Relaxed structures from a DFT study of a Ga vacancy near the interface of Si3N4 on the polar faces of Al0.25Ga0.75N

They can include metastable forms and reference structures, such as a clean host or a free molecule. Learned potentials proposed many of the starting structures, and made any amorphous part.

A periodic cell (Al20Ga54H21N146Si50, charge -1, net moment 2 μB), relaxed in r2SCAN:
291
Lattice="11.4786 0 0 -0.4415 11.4701 0 -0.3003 -0.2072 23.7841" pbc="T T T"
H 7.266 10.377 0.026
N 10.199 1.228 0.469
N 0.036 6.649 0.533
N 9.167 4.423 0.681
N 6.974 1.989 0.8
N 0.729 3.571 0.847
N 6.088 5.033 0.768
N 2.129 8.913 0.826
N 10.58 9.692 0.812
N 4.405 10.981 0.77
N 3.835 2.822 0.885
N 8.302 7.385 0.914
N 5.253 8.019 0.924
N 3.083 5.849 0.971
N 7.494 10.445 1.008
Ga 8.71 2.513 1.238
N 1.616 0.468 1.259
Ga 10.13 7.874 1.317
Al 9.264 10.989 1.305
Ga 6.473 0.279 1.405
Al 0.372 1.778 1.379
Ga 5.631 3.172 1.394
Ga 2.598 4.111 1.442
Ga 10.935 4.906 1.399
Ga 7.816 5.586 1.432
Al 4.76 6.269 1.446
Ga 1.782 7.077 1.375
Al 0.865 10.163 1.429
Ga 6.978 8.66 1.521
Ga 3.913 9.359 1.487
N 9.227 10.953 3.23
N 0.317 1.79 3.285
N 8.775 2.532 3.256
N 10.949 4.868 3.315
N 10.091 7.857 3.285
N 0.842 10.079 3.327
N 6.525 0.218 3.372
N 5.662 3.341 3.367
N 2.552 4.095 3.411
N 7.817 5.563 3.363
N 4.819 6.336 3.379
N 1.716 7.139 3.379
N 6.942 8.628 3.442
N 3.887 9.318 3.427
N 3.467 0.978 3.61
Ga 1.653 0.466 3.845
Ga 10.068 1.256 3.945
Ga 6.979 2.024 3.917
Ga 3.894 2.814 3.946
Ga 9.188 4.302 3.945
Al 3.03 5.855 3.91
Ga 10.528 9.659 3.926
Ga 7.448 10.448 3.95
Ga 0.797 3.55 3.966
Al 6.083 5.069 3.969
Ga -0.046 6.629 3.989
Ga 8.32 7.357 3.962
Al 5.212 8.085 4.002
Al 2.134 8.873 3.998
Ga 4.356 11.127 4
N 2.989 5.862 5.848
N 1.67 0.47 5.872
N 10.082 1.238 5.899
N 6.979 1.968 5.901
N 3.885 2.771 5.92
N 0.762 3.558 5.923
N 9.242 4.311 5.901
N 6.101 5.056 5.86
N -0.042 6.57 5.945
N 8.328 7.37 5.907
N 5.186 8.139 5.89
N 2.153 8.866 5.901
N 10.524 9.66 5.88
N 7.416 10.464 5.914
N 4.364 11.134 5.979
Al 6.539 0.222 6.517
Ga 3.439 0.974 6.527
Ga 0.375 1.747 6.544
Ga 8.747 2.511 6.507
Ga 5.66 3.268 6.519
Ga 2.56 4.066 6.51
Al 10.971 4.813 6.519
Ga 7.865 5.569 6.491
Ga 4.766 6.331 6.508
Al 1.711 7.108 6.487
Ga 10.103 7.884 6.527
Ga 6.97 8.654 6.493
Al 3.887 9.375 6.513
Ga 0.821 10.162 6.536
Ga 9.2 10.925 6.536
N 6.53 0.221 8.428
N 10.983 4.798 8.418
N 7.82 5.561 8.431
N 1.718 7.103 8.38
N 6.939 8.631 8.444
N 3.916 9.334 8.408
N 3.413 1.008 8.508
N 0.409 1.707 8.524
N 8.75 2.51 8.454
N 5.624 3.29 8.486
N 2.603 4.014 8.478
N 4.821 6.322 8.474
N 10.099 7.918 8.472
N 0.838 10.198 8.517
N 9.205 10.92 8.492
Ga 9.191 4.318 9.025
Al 6.099 5.037 9.043
Ga -0.046 6.609 9.022
Ga 8.307 7.366 9.01
Al 5.216 8.096 9.022
Ga 10.081 1.242 9.102
Ga 6.972 2.003 9.083
Al 3.89 2.761 9.088
Ga 0.835 3.522 9.123
Ga 3.015 5.82 9.083
Ga 2.147 8.865 9.104
Ga 7.42 10.414 9.076
Ga 4.3 11.143 9.05
Al 1.712 0.46 9.156
Ga 10.553 9.699 9.183
N 9.188 4.315 10.95
N 6.123 5.003 10.939
N -0.022 6.644 10.946
N 8.338 7.382 10.921
N 5.206 8.09 10.912
N 10.063 1.297 11.049
N 3.896 2.766 10.992
N 2.959 5.844 11.033
N 7.425 10.413 11.041
N 4.257 11.052 10.996
N 1.681 0.455 11.085
N 7.033 1.982 11.058
N 0.813 3.497 11.127
N 2.175 8.809 11.075
N 10.553 9.756 11.207
Ga 10.962 4.868 11.521
Ga 6.457 0.169 11.584
Al 0.347 1.708 11.645
Al 8.78 2.58 11.573
Ga 5.662 3.23 11.623
Ga 7.855 5.621 11.58
Ga 4.778 6.274 11.551
Ga 10.094 7.902 11.599
Ga 6.978 8.598 11.559
Al 3.923 9.271 11.6
Ga 3.469 0.971 11.701
Al 1.665 7.073 11.671
Ga 2.599 4.058 11.776
Ga 9.125 11.027 11.751
Ga 0.939 10.119 11.863
H 0.225 1.507 13.223
H 3.708 1.121 13.278
N 6.089 0.006 13.417
N 8.939 2.941 13.381
N 10.79 5.197 13.448
N 5.002 6.107 13.449
N 6.977 8.277 13.446
N 8.071 5.766 13.496
N 1.391 7.147 13.543
N 9.989 7.813 13.492
N 4.054 8.691 13.551
N 5.571 3.138 13.721
N 2.949 4.271 13.651
N 9.019 -0.009 13.797
N 1.57 9.825 13.811
H 6.545 3.388 13.933
H -0.02 4.529 13.867
Si 9.146 4.561 13.932
H 4.256 9.624 13.949
Si 8.392 7.411 14.005
Si 5.485 7.616 14.04
Si -0.216 6.836 14.113
Si 4.551 4.653 14.208
H 0.441 2.644 14.287
Si 2.38 8.338 14.314
H 9.317 10.966 14.349
Si 5.602 1.339 14.45
Si 6.952 11.179 14.48
Si 8.837 1.716 14.561
N 0.548 3.384 14.995
N 7.259 1.381 15.138
Si 2.171 3.891 15.115
Si 0.892 10.596 15.106
N 1.52 0.798 15.368
N 10.666 10.64 15.529
N 9.204 4.314 15.6
N 3.366 2.729 15.701
N 5.685 7.649 15.749
N 8.463 7.847 15.712
N 4.654 0.457 15.766
N 10.095 1.829 15.759
N 6.587 10.172 15.783
N 4.704 4.828 15.939
N -0.385 6.782 15.864
Si 10.616 3.448 16.025
N 2.803 8.035 16.001
Si -0.104 0.8 16.134
Si 3.017 1.169 16.14
H 9.043 5.105 16.21
N 1.95 5.245 16.24
Si 7.033 8.583 16.292
Si 9.805 7.574 16.75
Si 4.367 7.917 16.747
N 1.282 10.012 16.745
Si 4.537 3.336 16.833
Si 5.268 10.86 16.784
H 6.439 2.072 16.942
Si 0.502 5.743 17.002
Si 3.439 5.381 17.056
Si -0.369 10.191 17.151
N 4.24 9.566 17.375
N 11.08 4.194 17.466
Si 2.507 9.157 17.452
N 5.695 2.366 17.579
H 6.825 6.027 17.689
N 2.58 1.34 17.784
N 10.298 8.907 17.789
N -0.144 0.31 17.857
N 9.408 6.418 17.94
N 4.054 6.688 17.949
N 6.83 0.117 18.037
N 3.487 3.988 18.05
N 7.082 8.761 17.999
H 2.034 0.6 18.197
N 0.615 6.739 18.434
H 8.703 2.14 18.624
Si 7.937 5.979 18.652
Si 7.365 10.359 18.732
Si 2.7 2.703 18.806
Si 10.067 3.877 18.909
Si 5.865 1.279 19.028
N 9.654 2.199 18.976
N 8.366 4.42 19.207
Si 10.582 6.496 19.226
N 2.111 8.839 19.186
Si 10.365 0.675 19.28
N 8.981 10.665 19.349
Si 10.111 9.286 19.495
Si 6.507 8.117 19.569
Si 4.287 6.259 19.678
N 4.972 -0.104 19.818
Si 1.615 7.257 19.791
N 3.904 2.233 19.915
N 1.363 3.01 19.879
N 10.957 4.959 19.926
N 5.426 4.875 20.012
N 2.572 5.85 20.128
N 7.507 6.853 20.096
N 4.902 7.905 20.119
N 6.432 2.459 20.239
N 9.91 7.757 20.164
N 6.66 9.736 20.166
Si 7.114 4.035 20.304
N 2.148 0.31 20.384
N -0.021 9.88 20.443
Si 1.733 10.05 20.445
Si 1.152 4.643 20.483
Si 4.91 3.337 20.632
Si 3.789 0.706 20.691
Si 4.784 9.724 20.67
Si 1.132 1.573 20.948
N 10.986 0.924 21
H -0.384 10.695 20.956
Si 8.705 7.364 21.321
N 0.711 7.354 21.407
H 0.168 8.216 21.366
N 3.141 9.859 21.54
Si 7.263 10.08 21.771
N 8.372 0.275 22.012
N 7.34 4.326 22.039
N 0.787 4.814 22.19
N 9.556 6.019 22.206
N 8.227 8.74 22.169
N 5.546 10.138 22.234
H 7.563 0.813 22.346
N 4.495 3.604 22.265
N 4.081 0.918 22.358
Si 9.798 1.263 22.376
N 10.097 3.04 22.371
H 5.433 6.111 22.378
N 1.625 2.219 22.471
Si -0.155 6.231 22.502
Si 8.948 4.404 22.691
Si 5.735 4.729 22.805
Si 0.36 3.341 22.91
Si 4.074 10.805 22.872
Si 3.432 2.352 23.024
H 1.919 8.674 23.591
H 10.215 9.453 23.573
H 7.94 7.337 23.687
H 4.965 7.888 23.688

A periodic cell (Al20Ga54H21N146Si50, charge +3), relaxed in HSE06:
291
Lattice="11.4786 0 0 -0.4415 11.4701 0 -0.3003 -0.2072 23.7841" pbc="T T T"
H 7.289 10.32 0.007
N 10.219 1.171 0.274
Al 0.581 1.63 0.532
N 0.033 6.631 0.531
N 9.167 4.412 0.66
N 7.003 1.983 0.846
N 0.709 3.539 0.789
N 6.077 5.023 0.767
N 2.141 8.889 0.826
N 10.574 9.668 0.789
N 4.27 11.103 0.829
N 3.795 2.673 0.895
N 8.301 7.365 0.907
N 5.245 8.051 0.91
N 3.104 5.801 0.969
N 7.48 10.436 0.992
N 1.628 0.363 1.077
Ga 8.777 2.501 1.144
Al 9.285 10.967 1.221
Ga 10.136 7.861 1.315
Ga 6.531 0.266 1.399
Ga 5.691 3.199 1.377
Ga 2.55 4.102 1.41
Ga 10.936 4.887 1.362
Ga 7.826 5.571 1.424
Al 4.771 6.275 1.435
Ga 1.788 7.055 1.354
Ga 6.996 8.634 1.51
Ga 3.896 9.322 1.5
Al 0.831 10.121 1.503
Ga 3.308 0.873 1.557
N 8.865 2.507 3.204
N 9.25 10.925 3.176
N 5.681 3.313 3.35
N 10.981 4.848 3.291
N 10.076 7.823 3.28
N 0.852 9.874 3.297
N 6.495 0.2 3.369
N 2.624 4.054 3.38
N 7.852 5.52 3.353
N 4.869 6.325 3.363
N 1.77 7.052 3.371
N 6.961 8.601 3.428
N 3.912 9.309 3.434
N 3.349 0.948 3.633
Ga 6.997 2.001 3.906
Al 3.111 5.855 3.9
Ga 10.614 9.64 3.895
Ga 7.435 10.394 3.945
Ga 9.839 1.117 3.999
Ga 9.225 4.286 3.95
Al 6.129 5.061 3.97
Ga -0.022 6.679 3.972
Ga 8.338 7.326 3.962
Al 5.242 8.07 4.011
Al 2.138 8.826 3.972
Ga 3.968 2.851 4.051
Ga 0.921 3.889 4.078
Ga 4.361 11.073 4.105
N 2.099 1.012 4.251
N 2.016 0.838 5.496
N 10.169 1.211 5.85
N 6.16 5.045 5.849
N 3.056 5.82 5.834
N 7.056 1.949 5.879
N 0.824 3.586 5.924
N 9.296 4.295 5.89
N 0.003 6.561 5.928
N 8.36 7.353 5.899
N 5.235 8.118 5.889
N 2.223 8.82 5.899
N 10.569 9.643 5.87
N 7.49 10.447 5.896
N 3.992 2.791 5.957
N 4.465 11.092 6.022
Ga 0.421 1.784 6.49
Ga 8.805 2.516 6.529
Ga 7.91 5.561 6.508
Ga 4.829 6.314 6.53
Al 1.774 7.039 6.495
Ga 10.113 7.839 6.539
Ga 7.012 8.635 6.515
Al 6.64 0.199 6.55
Ga 3.684 0.992 6.6
Ga 5.771 3.282 6.561
Ga 2.658 4.065 6.583
Al 10.994 4.83 6.553
Al 3.953 9.334 6.558
Ga 0.807 9.822 6.631
Ga 9.258 10.882 6.57
N 6.587 0.211 8.438
N 0.479 1.676 8.427
N 8.809 2.489 8.444
N 11.03 4.78 8.421
N 7.866 5.545 8.431
N 1.762 7.081 8.376
N 6.983 8.623 8.447
N 3.963 9.312 8.427
N 3.472 0.989 8.501
N 5.685 3.273 8.496
N 2.655 3.998 8.501
N 4.865 6.302 8.477
N 10.144 7.905 8.469
N 0.887 10.176 8.491
N 9.251 10.906 8.492
Ga 9.234 4.305 9.049
Ga -0.003 6.596 9.049
Ga 8.345 7.351 9.035
Al 1.764 0.444 9.148
Ga 10.137 1.224 9.107
Ga 7.028 1.987 9.121
Al 3.95 2.754 9.13
Ga 0.882 3.505 9.138
Al 6.147 5.026 9.077
Ga 3.063 5.812 9.123
Al 5.266 8.074 9.053
Ga 2.214 8.827 9.145
Ga 7.462 10.398 9.115
Ga 4.366 11.11 9.09
Ga 10.576 9.682 9.229
N 8.364 7.375 10.929
N 5.233 8.073 10.927
N 1.707 0.437 11.046
N 10.104 1.287 11.035
N 3.935 2.751 11.01
N 9.221 4.304 10.954
N 6.152 4.988 10.957
N 2.987 5.831 11.05
N 0.004 6.63 10.956
N 4.291 11.037 11.009
N 7.069 1.972 11.071
N 0.843 3.476 11.112
N 2.2 8.795 11.082
N 7.455 10.404 11.06
N 10.581 9.746 11.212
Ga 10.991 4.852 11.544
Ga 6.488 0.163 11.62
Al 8.818 2.571 11.586
Ga 7.883 5.612 11.598
Ga 4.808 6.259 11.583
Ga 10.116 7.887 11.625
Ga 7.002 8.586 11.586
Al 3.952 9.254 11.627
Ga 3.49 0.952 11.714
Al 0.386 1.688 11.65
Ga 5.698 3.219 11.663
Al 1.687 7.058 11.7
Ga 2.628 4.042 11.799
Ga 9.149 11.026 11.785
Ga 0.966 10.109 11.882
H 0.277 1.465 13.22
H 3.638 1.09 13.286
N 6.095 0.031 13.441
N 8.957 2.938 13.382
N 10.804 5.19 13.458
N 8.084 5.76 13.5
N 5.016 6.091 13.47
N 9.987 7.808 13.506
N 6.973 8.266 13.46
N 1.387 7.154 13.557
N 4.056 8.68 13.561
N 2.947 4.274 13.669
N 9.023 -0.001 13.805
N 5.575 3.133 13.751
N 1.578 9.833 13.805
H -0.015 4.527 13.896
Si 9.158 4.558 13.937
H 6.541 3.396 13.977
Si 8.389 7.403 14.019
H 4.263 9.61 13.96
Si -0.22 6.833 14.127
Si 5.483 7.604 14.056
Si 4.545 4.647 14.239
H 0.452 2.641 14.321
Si 2.378 8.344 14.323
H 9.322 10.982 14.367
Si 5.629 1.357 14.488
Si 6.958 11.189 14.504
Si 8.845 1.726 14.572
N 0.549 3.388 15.015
Si 2.166 3.906 15.137
Si 0.895 10.606 15.1
N 7.275 1.387 15.169
N 1.527 0.806 15.38
N 10.668 10.652 15.504
N 9.196 4.305 15.601
N 3.36 2.75 15.725
N 8.441 7.85 15.719
N 4.655 0.488 15.781
N 10.101 1.835 15.764
N 5.669 7.654 15.764
N 6.577 10.181 15.802
N -0.409 6.778 15.872
Si 10.612 3.454 16.033
N 4.684 4.841 15.97
N 2.792 8.047 16.012
Si -0.099 0.805 16.12
Si 3.015 1.189 16.155
H 9.018 5.091 16.209
N 1.926 5.256 16.263
Si 7.013 8.586 16.3
Si 9.78 7.572 16.747
N 1.262 10.019 16.736
Si 4.354 7.934 16.757
Si 5.246 10.869 16.782
Si 4.512 3.353 16.866
H 6.391 2.066 16.969
Si 0.468 5.749 17.012
Si 3.415 5.401 17.069
Si -0.391 10.189 17.124
Si 2.488 9.17 17.443
N 4.217 9.582 17.386
N 11.048 4.213 17.479
N 5.662 2.373 17.617
H 6.758 6.059 17.717
N -0.169 0.305 17.838
N 2.564 1.362 17.803
N 10.274 8.91 17.773
N 9.361 6.427 17.945
N 6.793 0.125 18.048
N 4.027 6.71 17.966
N 7.034 8.762 18.017
N 3.467 4.014 18.085
H 1.984 0.63 18.183
H 8.714 2.16 18.41
N 0.564 6.75 18.447
Si 7.888 6.01 18.66
Si 7.312 10.357 18.731
Si 2.646 2.734 18.813
N 9.587 2.214 18.929
Si 10.008 3.901 18.895
Si 5.862 1.278 19.031
Si 10.297 0.683 19.203
N 8.305 4.443 19.215
Si 10.524 6.52 19.227
N 2.072 8.864 19.185
N 8.924 10.669 19.315
Si 10.061 9.304 19.46
Si 6.44 8.128 19.574
Si 4.223 6.288 19.683
N 4.928 -0.06 19.843
Si 1.562 7.289 19.778
N 1.289 3.041 19.883
N 10.887 4.982 19.934
N 3.763 2.294 20.02
N 5.364 4.906 20.081
N 2.514 5.877 20.125
N 7.448 6.875 20.116
N 4.837 7.928 20.145
N 9.851 7.788 20.162
N 6.568 9.758 20.173
N 6.351 2.483 20.268
Si 7.046 4.069 20.295
N 2.074 0.327 20.379
Si 1.094 4.693 20.433
N -0.084 9.899 20.426
Si 1.657 10.067 20.423
Si 4.846 3.358 20.646
Si 3.708 0.728 20.669
Si 4.721 9.738 20.665
N 10.9 0.952 20.927
Si 1.037 1.591 20.888
H -0.453 10.706 20.934
Si 8.644 7.417 21.312
H 0.103 8.255 21.333
N 0.655 7.399 21.395
N 3.075 9.894 21.538
Si 7.19 10.112 21.755
N 8.257 0.329 21.902
H 7.43 0.932 21.909
N 7.286 4.354 22.042
Si 9.695 1.286 22.22
N 0.765 4.877 22.157
N 9.507 6.07 22.22
N 8.158 8.787 22.181
N 10.025 3.082 22.313
N 4.445 3.625 22.317
N 5.466 10.15 22.282
N 3.975 0.924 22.364
H 5.359 6.154 22.424
N 1.443 2.181 22.507
Si -0.199 6.28 22.471
Si 8.901 4.455 22.657
Si 0.254 3.441 22.82
Si 5.706 4.769 22.787
Si 3.982 10.816 22.828
Si 3.397 2.385 22.949
H 1.917 8.677 23.59
H 10.257 9.43 23.551
H 7.95 7.313 23.681
H 4.96 7.904 23.674

A periodic cell (Al20Ga54H21N146Si50, charge +2, net moment 1 μB), relaxed in HSE06:
291
Lattice="11.4786 0 0 -0.4415 11.4701 0 -0.3003 -0.2072 23.7841" pbc="T T T"
H 7.264 10.321 0.011
N 10.215 1.162 0.277
N 0.033 6.615 0.532
Al 0.571 1.617 0.555
N 9.166 4.402 0.666
N 6.995 1.973 0.846
N 0.711 3.525 0.793
N 6.075 5.007 0.779
N 2.143 8.869 0.813
N 10.563 9.654 0.781
N 4.261 11.094 0.834
N 3.789 2.651 0.91
N 8.299 7.352 0.909
N 5.246 8.036 0.91
N 3.107 5.783 0.951
N 7.471 10.428 0.993
N 1.623 0.344 1.071
Ga 8.765 2.493 1.165
Al 9.278 10.956 1.228
Ga 10.135 7.847 1.324
Ga 6.52 0.258 1.418
Ga 5.683 3.183 1.404
Ga 2.557 4.091 1.43
Ga 10.938 4.87 1.377
Ga 7.824 5.56 1.439
Al 4.767 6.262 1.446
Ga 1.794 7.038 1.36
Ga 6.994 8.624 1.516
Ga 3.895 9.309 1.501
Al 0.827 10.097 1.492
Ga 3.287 0.854 1.617
N 8.861 2.494 3.212
N 9.244 10.923 3.172
N 10.991 4.816 3.302
N 10.076 7.799 3.279
N 0.844 9.818 3.274
N 6.476 0.193 3.38
N 5.666 3.298 3.368
N 2.627 4.042 3.389
N 7.849 5.507 3.363
N 4.866 6.313 3.368
N 1.776 7.027 3.364
N 6.965 8.592 3.43
N 3.917 9.293 3.426
N 3.311 0.93 3.685
Ga 6.987 1.991 3.923
Al 3.108 5.836 3.923
Ga 10.608 9.627 3.896
Ga 9.853 1.11 4.012
Ga 9.228 4.275 3.96
Al 6.12 5.044 3.982
Ga -0.013 6.657 3.976
Ga 8.341 7.317 3.974
Al 5.242 8.063 4.014
Al 2.146 8.803 3.971
Ga 7.425 10.393 3.951
Ga 3.935 2.79 4.066
Ga 0.929 3.823 4.091
Ga 4.319 11.071 4.113
N 2.006 0.949 4.303
N 1.923 0.589 5.672
N 3.051 5.834 5.848
N 10.181 1.225 5.859
N 7.058 1.954 5.889
N 0.83 3.574 5.941
N 9.3 4.299 5.897
N 6.163 5.047 5.86
N 0.01 6.562 5.926
N 8.381 7.364 5.907
N 5.245 8.121 5.89
N 2.233 8.834 5.882
N 10.591 9.668 5.853
N 7.488 10.456 5.897
N 3.979 2.787 5.976
N 4.452 11.107 6.03
Ga 0.91 10.132 6.432
Al 6.627 0.205 6.55
Ga 0.476 1.748 6.506
Ga 8.815 2.516 6.531
Ga 7.92 5.571 6.509
Ga 4.828 6.32 6.531
Al 1.767 7.088 6.492
Ga 10.16 7.885 6.528
Ga 7.022 8.64 6.512
Al 3.95 9.342 6.546
Ga 3.618 0.991 6.609
Ga 5.757 3.279 6.564
Ga 2.656 4.073 6.588
Al 11.006 4.83 6.552
Ga 9.27 10.888 6.554
N 6.592 0.219 8.44
N 8.811 2.5 8.45
N 11.032 4.793 8.424
N 7.872 5.557 8.435
N 1.764 7.096 8.375
N 6.988 8.631 8.447
N 3.969 9.323 8.421
N 0.903 10.225 8.424
N 3.481 1.007 8.527
N 0.478 1.696 8.457
N 5.689 3.284 8.504
N 2.658 4.013 8.511
N 4.869 6.313 8.479
N 10.152 7.92 8.462
N 9.256 10.92 8.482
Ga 9.238 4.315 9.044
Ga 0.001 6.611 9.037
Ga 8.358 7.368 9.024
Al 5.266 8.086 9.045
Ga 10.144 1.235 9.102
Ga 7.031 1.995 9.116
Al 3.953 2.767 9.132
Ga 0.883 3.516 9.138
Al 6.152 5.037 9.073
Ga 3.061 5.831 9.116
Ga 2.19 8.869 9.092
Ga 7.472 10.407 9.103
Ga 4.367 11.123 9.081
Al 1.769 0.455 9.151
Ga 10.619 9.704 9.169
N 8.369 7.386 10.924
N 5.237 8.082 10.922
N 10.107 1.297 11.036
N 3.938 2.767 11.017
N 9.224 4.313 10.954
N 6.157 5 10.956
N 2.99 5.846 11.05
N 0.005 6.642 10.95
N 4.296 11.046 11.007
N 1.715 0.452 11.059
N 7.071 1.979 11.073
N 0.846 3.491 11.119
N 2.196 8.812 11.056
N 7.46 10.412 11.054
N 10.593 9.758 11.185
Ga 10.994 4.865 11.536
Ga 6.493 0.168 11.612
Al 0.388 1.702 11.648
Al 8.82 2.578 11.582
Ga 7.889 5.624 11.589
Ga 4.81 6.269 11.575
Ga 10.122 7.907 11.607
Ga 7.005 8.595 11.576
Al 3.946 9.261 11.603
Ga 3.499 0.963 11.709
Ga 5.703 3.231 11.657
Al 1.688 7.078 11.681
Ga 2.629 4.058 11.794
Ga 9.161 11.029 11.757
Ga 0.969 10.12 11.864
H 0.272 1.486 13.22
H 3.678 1.107 13.288
N 6.097 0.029 13.438
N 8.957 2.945 13.382
N 10.804 5.2 13.455
N 8.087 5.77 13.496
N 5.018 6.096 13.468
N 1.388 7.163 13.547
N 9.989 7.82 13.496
N 6.974 8.275 13.456
N 4.055 8.684 13.552
N 2.949 4.281 13.67
N 9.021 0.006 13.803
N 5.576 3.14 13.752
N 1.581 9.839 13.804
H -0.012 4.538 13.889
Si 9.159 4.566 13.931
H 4.263 9.618 13.941
H 6.542 3.4 13.98
Si 8.392 7.413 14.01
Si 5.484 7.612 14.048
Si -0.219 6.844 14.116
Si 4.547 4.653 14.234
H 0.45 2.649 14.312
Si 2.381 8.35 14.314
H 9.321 10.987 14.358
Si 5.622 1.358 14.475
Si 6.959 11.194 14.5
Si 8.843 1.729 14.566
N 0.549 3.391 15.012
Si 2.166 3.91 15.133
Si 0.895 10.608 15.098
N 7.27 1.392 15.165
N 1.525 0.807 15.38
N 10.668 10.653 15.505
N 9.197 4.312 15.596
N 3.357 2.752 15.724
N 8.443 7.856 15.714
N 4.653 0.488 15.779
N 10.099 1.838 15.762
N 5.669 7.659 15.759
N 6.578 10.186 15.802
N -0.408 6.783 15.867
Si 10.611 3.457 16.026
N 4.684 4.842 15.969
N 2.793 8.049 16.008
Si -0.101 0.806 16.118
Si 3.014 1.19 16.152
H 9.024 5.099 16.204
N 1.925 5.257 16.263
Si 7.014 8.59 16.296
Si 9.78 7.574 16.743
N 1.262 10.021 16.737
Si 4.354 7.935 16.753
Si 5.246 10.872 16.78
Si 4.511 3.354 16.863
H 6.387 2.064 16.966
Si 0.466 5.751 17.007
Si 3.415 5.401 17.068
Si -0.39 10.191 17.125
Si 2.488 9.169 17.44
N 4.218 9.583 17.384
N 11.046 4.214 17.475
N 5.661 2.373 17.615
H 6.759 6.057 17.713
N -0.171 0.307 17.838
N 2.563 1.363 17.8
N 10.274 8.911 17.773
N 9.36 6.427 17.941
N 6.79 0.126 18.049
N 4.028 6.71 17.965
N 7.033 8.762 18.015
N 3.467 4.013 18.084
H 1.983 0.631 18.181
H 8.711 2.157 18.415
N 0.562 6.749 18.445
Si 7.887 6.008 18.657
Si 7.309 10.357 18.732
Si 2.65 2.732 18.812
N 9.587 2.213 18.928
Si 10.007 3.9 18.892
Si 5.856 1.28 19.032
Si 10.297 0.683 19.206
N 8.303 4.442 19.215
Si 10.524 6.517 19.225
N 2.072 8.861 19.183
N 8.924 10.668 19.314
Si 10.059 9.302 19.46
Si 6.44 8.127 19.573
Si 4.222 6.284 19.683
N 4.928 -0.064 19.842
Si 1.56 7.285 19.778
N 1.293 3.038 19.883
N 10.887 4.978 19.93
N 3.773 2.287 20.011
N 5.361 4.901 20.083
N 2.512 5.874 20.123
N 7.447 6.872 20.113
N 4.837 7.925 20.144
N 9.849 7.784 20.16
N 6.568 9.756 20.173
N 6.353 2.482 20.269
Si 7.044 4.069 20.3
N 2.074 0.324 20.376
Si 1.093 4.688 20.436
N -0.084 9.896 20.425
Si 1.658 10.064 20.423
Si 3.709 0.722 20.672
Si 4.846 3.353 20.655
Si 4.719 9.737 20.668
N 10.901 0.949 20.928
Si 1.04 1.588 20.891
H -0.453 10.702 20.934
Si 8.644 7.41 21.312
H 0.101 8.247 21.337
N 0.652 7.391 21.395
N 3.073 9.892 21.537
Si 7.189 10.108 21.758
N 8.259 0.323 21.904
H 7.431 0.923 21.942
N 7.285 4.347 22.047
Si 9.697 1.28 22.231
N 0.761 4.867 22.156
N 9.505 6.062 22.218
N 8.157 8.781 22.175
N 10.028 3.076 22.316
N 4.443 3.612 22.324
N 5.463 10.147 22.281
N 3.977 0.918 22.364
H 5.359 6.135 22.432
N 1.452 2.178 22.505
Si -0.2 6.27 22.479
Si 8.901 4.446 22.667
Si 0.259 3.431 22.828
Si 5.704 4.752 22.805
Si 3.978 10.812 22.839
Si 3.393 2.37 22.967
H 10.229 9.413 23.544
H 1.927 8.651 23.579
H 7.946 7.291 23.683
H 4.961 7.882 23.675
